Simulation summary

## Mn6OF11 [Cm]
HSE06 results
high-frequency relative permittivity: 2.71
index of refraction (n): 1.65
Δn: 0.210
reflectance in the transparent region below the gap: 0.060
electronic polarizability: 19.9 Å³ per formula unit

## orthorhombic silicon phosphide, electrons in the conduction band
HSE06 with spin–orbit coupling results
thermopower at 900 K for a doping level of 1e+18 cm⁻³: -719 μV/K
thermopower at 900 K for a doping level of 1e+19 cm⁻³: -521 μV/K
thermopower at 900 K for a doping level of 1e+20 cm⁻³: -325 μV/K
thermopower at 900 K for a doping level of 1e+21 cm⁻³: -143 μV/K